CdHg3Te4 (space group P-4m2) by PBEsol+D3(BJ) (remark: without LO-TO splitting) → highest phonon wavenumber at q = 0 (without LO–TO splitting) 156 cm^-1
Al<sub>4</sub>P<sub>3</sub>Sb (space group P3m1, No. 156) by MACE-MPA-0 (machine-learned potential) (remark: without LO-TO splitting) → highest phonon wavenumber at q = 0 (without LO–TO splitting) 441 cm^-1